First-principles data

## carbon ditelluride (CTe2) [Pnma, No. 62]
r2SCAN+D3(BJ) results
computed band gap: 0.86 eV